Computed values

r²SCAN-D4//ωB97X-D3(BJ) gives gaseous RuF3(NH2)⁺ (doublet, cation of: amidotrifluororuthenium) an electronic energy of the quartet relative to the doublet of 0.29 eV.
PBE0-D3(BJ)//ωB97X-D3(BJ) predicts that gaseous RhCl2(NH2)⁺ (doublet, cation of: amidodichlororhodium) has an electronic energy of the quartet relative to the doublet of 0.33 eV.
PBE0-D3(BJ)//ωB97X-D3(BJ) gives gaseous Ta(NH2)2 (name: diamidotantalum) an electronic energy of the quartet relative to the doublet of 0.10 eV.
PBE0-D3(BJ)//ωB97X-D3(BJ) gives gaseous Ru(EtCp) (name: (ethylcyclopentadienyl)ruthenium) an electronic energy of the quartet relative to the doublet of 0.32 eV.
r²SCAN-D4//ωB97X-D3(BJ) gives gaseous MnH(CO)3⁻ (doublet, anion of: tricarbonylhydridomanganese) an electronic energy of the quartet relative to the doublet of 0.33 eV.
B2GP-PLYP-D3(BJ)//ωB97X-D3(BJ) predicts that gaseous CoH(chd)⁺ (doublet, rearranged, cation of: (1,3-cyclohexadiene)hydridocobalt) has an electronic energy of the quartet relative to the doublet of 0.18 eV.
ωB97M-V//ωB97X-D3(BJ) gives gaseous RuF3(OH)⁺ (doublet, cation of: trifluoro(hydroxo)ruthenium) an electronic energy of the quartet relative to the doublet of 0.38 eV.
r²SCAN-D4//ωB97X-D3(BJ) gives gaseous NiF(dmap)⁺ (doublet, cation of: (1-dimethylamino-2-propoxo)fluoronickel) an electronic energy of the quartet relative to the doublet of 0.88 eV.